Simulation summary

crystal	case	functional	remark	O 1s binding energy shift without final-state effects, relative to the O average in the defect-free film [eV]	initial-state ΔBE(O 1s) vs. the same atom without the defect [eV]
amorphous InGaZnO4 (cooled at 3 K/ps)	O atom (bonded to 1 Ga and 2 Zn; 2.85 Å from the defect) at an O vacancy (charge +2; the missing O was bonded to 3 In; nearest metals In at 2.2 Å, In at 2.3 Å, In at 2.4 Å, Zn at 2.8 Å and Ga at 3.4 Å)	DFT (r2SCAN)	not checked against measurements; a learned potential made the glass; includes a lasting rearrangement of the glass; without the cell's charged background, about 0.2 eV higher per unit of positive charge; with the core hole its sign may differ	0.06	0.35